When the isolated neutral B–As diatomic system (zero of energy at infinitely separated atoms, lowest electronic state obtained) is calculated with scalar-relativistic r2SCAN (remark: not checked against measurements), the interatomic potential energy U(r) at r = 1.4 Å is 0.938 eV, the interatomic potential energy U(r) at r = 1.5 Å is -0.989 eV and the interatomic potential energy U(r) at r = 1.6 Å is -2.241 eV. When the reaction AlMe3 → AlMe2* + Me* (AlMe3 = trimethylaluminium) at a full inhibitor layer of aniline (bound by aniline → C6H6N* + ½ H2; 2.0 per nm²) on bare W(110) (1.48 nm² cell) is calculated with optB88-vdW//r2SCAN+rVV10 (remark: not checked against measurements), the ΔE_rxn (separated reactants → adsorbed products) is -1.35 eV. When a Ti–vacancy defect pair (Ti_{Hf}–V_{O}) in monoclinic hafnium(IV) oxide (charge 0, spin 1, on the O site with 3 Hf at a mean 2.08 Å, about C1 symmetry, nucleus: Ti with 6 O at 2.04 to 2.26 Å, part of the defect and with the most spin) is calculated with PBEsol on HSE06 geometries (remark: not checked against measurements; the sign means little, as η is near 1), the ⁴⁷Ti quadrupolar coupling constant is -33.6 MHz. We ran PBEsol on r2SCAN geometries on Li impurity in WN (tungsten mononitride) in #221 (chemical-potential range limited by precipitation of the pure elements or by vacancies forming spontaneously, without other compounds as competing phases) (remark: not checked against measurements) and found that its Q_int (equilibrium, W-rich, from the most stable site) is 7.18 eV and its Q_int (equilibrium, N-rich, from the most stable site) is 7.18 eV. When the surface reaction AlH2F_ads → AlH2_ads + F_ads on IrAl(110), Al/Ir termination is calculated with optB88-vdW//rev-vdW-DF2 (remark: the same calculation in rev-vdW-DF2 missed its lab check; the saddle has no imaginary mode on a rigid slab), the saddle-point energy with respect to the gaseous reactant is -1.91 eV. When an As–H defect pair (As_{Si}–H_{i}) in low quartz (silicon(IV) oxide) (charge -1, spin 1/2, about C1 symmetry, nucleus: Si with 4 O at 1.60 to 1.63 Å, 3.04 Å from the atom with the most spin) is calculated with r2SCAN on HSE06 geometries (remark: this charge is never the stable one), the spin density integrated over the atom's Voronoi cell is 0.002 electrons. When isolated Cr atom on defective free-standing ML 1T-PtSe2 (one V_Se, upper Se sublayer) is calculated with rev-vdW-DF2 on r2SCAN+rVV10 geometries (remark: the same calculation in r2SCAN+rVV10 missed its lab check; a lower state that displaces an atom of the sheet isn't counted), the Eb at the lowest-energy site, relative to the free atom (positive = bound) is 3.49 eV and the energy of the most strongly bound site measured from the adatom state on the pristine sheet is -1.85 eV. We ran r2SCAN + spin-orbit coupling on PtHg4 in #229 (after r2SCAN structural relaxation) and found that its vF (Fermi-surface average) is 6.48 ×10⁵ m/s. We ran r2SCAN+rVV10 on SiMe4 adsorbed on bare Ru(0001) (adsorbed without dissociation, 0.99/nm²) and found that its shortest bond from adsorbate H to surface Ru is 2.10 angstrom and its largest Δd(C-H) on adsorption is 0.029 angstrom. We ran PBEsol on r2SCAN geometries on Fe on Ga's site at the antiphase boundary on (110) in GaAs in F-43m (after sliding sideways from the ideal structure, charge 0) (remark: not checked against measurements; a structure wasn't relaxed in its final electronic state) and found that its segregation energy at the site closest to the fault plane (negative = bound) is 0.042 eV and its segregation energy at the lowest-energy site near the fault (negative = bound) is -0.122 eV. We ran PBE0-D3(BJ)//ωB97X-D3(BJ) on gaseous BCl(AsH3) (name: (arsine)chloroboron) (remark: not checked against measurements) and found that its VDE of the rearranged anion is 1.01 eV. We ran ωB97M-V without VV10//ωB97X-D3(BJ) on gaseous SCl2 (name: sulfur dichloride) and found that its μ is 0.41 D. When an H atom (of a hydroxyl; nearest O at 0.990 and 1.81 Å; its O has Zn at 1.92 Å (which has 3 O), Zn at 2.04 Å (5 O)) at an O vacancy holding two H (charge +2; as one H on metal and a hydroxyl; the missing O was bonded to 1 In, 1 Ga and 2 Zn; nearest metals Ga at 1.9 Å, Zn at 2.0 Å, Zn at 2.2 Å, In at 3.1 Å and Ga at 3.5 Å) in amorphous In-Ga-Zn-O (In:Ga:Zn = 1:3:6) is calculated with LAK on r2SCAN geometries (remark: such values missed their lab check, which had only other elements; a learned potential made the glass), the ²H quadrupole coupling constant C_Q is 0.222 MHz and the ηQ is 0.09. When TaN, amorphous phase (non-spin-polarized) is calculated with PBEsol on rescaled r2SCAN cells (remark: not checked against measurements; a learned potential made the glass), the density (ρ) is 13.59 g/cm3. When Al(N(CH3)2)2F* on CoAl(110) with mixed Al/Co termination is calculated with rev-vdW-DF2, the ΔZPVE on adsorption is 0.04 eV, the net charge of the adsorbed species by Bader analysis is -0.32 e, the adsorption-induced work function change at a coverage of one adsorbate per 0.91 nm² is -0.55 eV and the harmonic ν_max of the adsorbate is 2994 cm^-1. We ran harmonic transition-state theory on r2SCAN+rVV10//rev-vdW-DF2 on Ta(CH2)(CH3)* dissociation to Ta(CH3)* + CH2* on TaSi2(10-12)-Si (remark: the same calculation in rev-vdW-DF2 missed its lab check on barriers) and found that its log10 k_fwd (s⁻¹) at 200 °C is 0.6, its log10 k_fwd (s⁻¹) at 300 °C is 2.7 and its log10 k_fwd (s⁻¹) at 400 °C is 4.2. When an O atom (bonded to 3 In and 1 Zn; 2.86 Å from the defect) at interstitial H (charge -1; as a hydroxyl; nearest metals Zn at 2.4 Å, Zn at 2.4 Å, In at 2.6 Å, In at 2.7 Å and In at 2.9 Å) in amorphous In-Ga-Zn-O (In:Ga:Zn = 3:1:2) is calculated with r²SCAN (remark: such values missed their lab check; a learned potential made the glass; the structure isn't a minimum in HSE06; it may ionize in a larger cell; metals trap two of the electrons, and in HSE06 such forms are almost never as stable as charge +1; includes a lasting rearrangement of the glass), the electric quadrupole coupling constant C_Q of the O-17 nucleus is -1.36 MHz and the ηQ is 0.88. We ran GGA-PBEsol on Ca3Ag8 in #229 (after r2SCAN structural relaxation) and found that its ρλ at constant λ is 21.4 ×10⁻¹⁶ Ω m². When the reaction Ru(tmm)(CO)3 → Ru(tmm)(CO)2* + CO* (Ru(tmm)(CO)3 = tricarbonyl(trimethylenemethane)ruthenium) at a full inhibitor layer of 3-hexyne (bound by hexyne → C6H9* + ½ H2; 3.3 per nm²) on bare (110) face of molybdenum (10 Pa gas pressure, 1.54 nm² cell) is calculated with transition-state theory on rev-vdW-DF2//r2SCAN+rVV10 (remark: not checked against measurements; from a constrained structure, not a true saddle; with estimated vibrations), the Arrhenius activation energy Ea with the adsorbed state as initial state, T = 250 °C is 1.82 eV, the log k (base 10, k in s⁻¹) for the surface reaction from the adsorbed state at 250 °C is -6.7, the log10 of the back-reaction rate constant in s⁻¹ at 250 °C is -5.6 and the log10 of the reaction probability per surface collision at 250 °C is -21.3. We ran r2SCAN+rVV10 on B_Se in free-standing monolayer 1T-PtSe2 (remark: depends on the cell's size; a lower bound, as the guest's own compounds aren't counted; not checked against measurements) and found that its Pt-rich formation energy for charge state q = 0, with boron supplied from α-B is 1.79 eV and its Se-rich formation energy for charge state q = 0, with boron supplied from α-B is 2.33 eV. When polar orthorhombic (Pca21) ZrO2 with Ce on 6.25% of the cation sites ((111) film at +2% biaxial strain, one quasi-random Zr30Ce2O64 cell, uniform polarization reversal with oxygen crossing the cation planes, through Pbcm) is calculated with r²SCAN (remark: not checked against measurements), the polarization reversal barrier is 158.1 meV per formula unit, the end-point energy difference of the switching path (final minus initial) at fixed dopant arrangement is -5.6 meV per formula unit and the ferroelectric polarization Ps along c, half of the total reversal 2P_s is 74.4 μC cm⁻². When the gas-phase dissociation In(OiPr) → In + OiPr is calculated with B2GP-PLYP-D3(BJ)//ωB97X-D3(BJ) (remark: not checked against measurements), the bond dissociation energy at 0 K is 3.60 eV. When a single W atom adsorbed on Ta(110) is calculated with r2SCAN+rVV10, the nearest-neighbour distance to Ta at the saddle point for the most facile hop is 2.43 angstrom, the height h at the TS of the most favorable hop, above the top atom of the clean surface is 1.81 angstrom, the Bader charge at the saddle point of the lowest-barrier hop is -0.57 e and the absolute value of the Hirshfeld-projected spin moment on the adatom, easiest-hop TS is 0.43 μB. We ran PBE0-D3(BJ) on gaseous CuCl(PEt3) and found that its electric dipole moment is 8.89 D, its energy of the highest-lying occupied molecular orbital is -6.71 eV, its calculated HOMO–LUMO gap is 6.20 eV, its ZPVE is 530.7 kJ/mol, its S°(298 K) is 492 J/(mol K) and its calculated harmonic wavenumber of the strongest IR absorption band is 3132 cm^-1.